Simulation summary

trigonal Ta4Ga2CN (P-3m1)
functional: TPSS
DOS within ~0.2 eV of E_F: 0.320 states/eV per atom